First-principles data

Calculations on Tc₄O₁₁F₆ (space group P1̄, triclinic) with r²SCAN+rVV10 yield a computed Kane energy EP of the lowest direct interband transition of 0.01 eV.
With r²SCAN+rVV10, we obtain for TlTcO4 (space group I41/a) an enthalpy of formation of -1.47 eV per atom.
With r²SCAN, for one domain at 0 K, we obtain for NaLi₂Br₃ (space group Cmc2₁, orthorhombic) an abs(d33) of 73.4 pC/N.
Calculations on Hg2SbF7 (space group Cmcm) with r²SCAN+D4 yield a ρ of 6.12 g/cm^3 and an E_hull (compound itself excluded from the hull) of -14 meV/atom.
Calculations on LiNiSi2 (space group Fm-3m) with r²SCAN yield a mean atomic volume of 11.9 Å³/atom.
Calculations on Na₂Ag₃Sb₅Te₁₀ (space group C2/m, monoclinic) with r²SCAN yield a ρ of 6.30 g/cm^3, an E_hull (compound itself excluded from the hull) of 23 meV/atom and a cohesion energy of 2.57 eV per atom.
Calculations on AgCdVO₄ (space group P4̄2₁m, tetragonal) with r²SCAN yield a net magnetic moment μ of 0.00 μB per atom.
With r²SCAN, from the optical spectrum, we obtain for Pd₄HgPb₇ (space group P4̄3m, cubic) a Drude plasma frequency of 5.25 eV.
With r²SCANh, we obtain for NaPSe₂ (space group Pm, monoclinic) a net magnetic moment μ of 0.00 μB per atom.
Calculations on KBF4 (space group I-42m) with r²SCAN+rVV10 yield an enthalpy of formation of -3.25 eV per atom. When KBF4 (orthorhombic, Pnma) is measured, the formation enthalpy is -1884.1 kJ/mol (298 K).
With HSE06, we obtain for Rb₂ZnSiTe₄ (space group I4̄2m, tetragonal) a computed smallest direct band-gap energy Eg,dir of 2.07 eV.
Calculations on SrGaSn (space group P63mc) with r²SCAN yield a r2SCAN square-wire resistivity ρ (w = 8 nm, T = 300 K) of 38.2 μΩ·cm.
With r²SCAN+D4, we obtain for CuAuH₂S₂ (space group P2/c, monoclinic) a net magnetic moment μ of 0.00 μB per atom.
With r²SCAN, we obtain for Li2Be2AsP (space group P4/nmm) a ρ of 2.78 g/cm^3, an E_hull (compound itself excluded from the hull) of 5 meV/atom and a cohesion energy of 3.45 eV per atom.
Calculations on IrPt₃Al₃Si (space group R3, rhombohedral) (spin polarisation off) with r²SCAN yield an enthalpy of formation of -0.94 eV per atom.
With r²SCAN, averaged at 300 K, we obtain for TlBa₂NbO₆ (space group Fm3̄m, cubic) an avg. mh* of 0.77 mₑ.
Calculations on Na₂Li₃Cu₂Ge₂ (space group P3̄m1, trigonal) (wavelength: 633, thickness: 10) with PBE yield a minimum plasma frequency over polarization directions of 0.22 eV, an optical reflectance for 633 nm light of 39 %, a LSPR quality factor −ε′/ε″ (λ = 633 nm) of 0.09, a color coordinate L* of 70, an a* (+ red, − green) of -6 and a b* of 1.
Calculations on Lu₂O₂IBr (space group R3̄m, rhombohedral) with rev-vdW-DF2 yield a net magnetic moment μ of 0.00 μB per atom.
Calculations on Sc₃CrC₄ (space group Immm, orthorhombic) with PBEsol yield a maximum magnetic moment on an individual atom of 1.45 Bohr magnetons, a volume magnetization μ0M of 0.00 T, an absolute DOS spin polarization at EF of 0.0 % and a magnetic energy difference ΔE = E_other − EFM (lowest-energy other order) of -45 meV per magnetic atom.
Calculations on Sc₂Ru₁₂P₇ (space group P6̄, hexagonal) with r²SCAN, from the optical spectrum yield a Drude plasma frequency of 2.03 eV.
Calculations on Ra2NiPt (space group P-3m1) with r²SCAN yield a net magnetic moment μ of 0.00 μB per atom.
With r²SCAN, we obtain for La3Pd4 (space group R-3) an enthalpy of formation of -0.86 eV per atom.
Calculations on PtGeTe (space group P2₁3, cubic) with r²SCAN yield a mean atomic volume of 20.8 Å³/atom.
With r²SCAN+rVV10, we obtain for MgCuGe (space group Pnma) a ρ of 5.61 g/cm^3, an E_hull (compound itself excluded from the hull) of 28 meV/atom, a cohesion energy of 3.51 eV per atom and a density of states at the Fermi level of 0.30 per eV per atom.
Calculations on TbFeN₂ (space group P4/mmm, tetragonal) with r²SCAN (remark: 4f moments left out) yield a maximum magnetic moment on an individual atom of 2.24 Bohr magnetons, a volume magnetization μ0M of 0.00 T, an absolute DOS spin polarization at EF of 0.0 % and a magnetic energy difference ΔE = E_other − EFM (lowest-energy other order) of -173 meV per magnetic atom.
With r²SCAN, we obtain for NdInO₃ (space group Pnma, orthorhombic) a mean atomic volume of 13.7 Å³/atom.
With r²SCAN, we obtain for NaMg₂Au (space group Fm3̄m, cubic) an enthalpy of formation of -0.29 eV per atom.
Calculations on MoP₂ (space group Cmc2₁, orthorhombic) with r²SCAN yield a ρ of 5.92 g/cm^3, an E_hull (compound itself excluded from the hull) of -21 meV/atom, a cohesion energy of 4.69 eV per atom and a density of states at the Fermi level of 0.17 per eV per atom.
With r²SCAN+rVV10, we obtain for AlB2-type TiB2 (space group P6/mmm) an enthalpy of formation of -1.13 eV per atom. Experimentally, it has a formation enthalpy of -323.8 kJ/mol (298 K).
Calculations on LiMgPtSi (space group F4̄3m, cubic) with r²SCAN yield a ρ of 7.51 g/cm^3, an E_hull (compound itself excluded from the hull) of 13 meV/atom, a cohesion energy of 4.08 eV per atom and a density of states at the Fermi level of 0.28 per eV per atom.
With HSE06, we obtain for AlSCl (space group P2₁/c, monoclinic) a computed smallest direct band-gap energy Eg,dir of 5.81 eV.
Calculations on Ag₃SbS₃ (space group P2₁/c, monoclinic) with r²SCAN, averaged at 300 K yield an avg. mh* of 1.39 mₑ.